Calculated properties

Formula  Case  Functional  Remark  Ga 1s XPS binding energy shift (initial-state approximation) referenced to the mean of all Ga sites in the defect-free film [eV]  Change in the atom's initial-state Ga 1s binding energy on introducing the defect [eV]
InGaZnO4 in the amorphous phase  Ga atom (bonded to 4 O and 1 H; to 4 O without the defect; 1.88 Å from the defect) at interstitial H (charge -1; as H on metal; nearest metals In at 1.7 Å, Ga at 1.9 Å, Ga at 2.9 Å, In at 3.4 Å and In at 3.5 Å)  r²SCAN  not checked against measurements; a learned potential made the glass; usually not the lowest form at this charge; without the cell's charged background, about 0.2 eV higher per unit of positive charge; with the core hole its sign may differ  -0.13  -0.17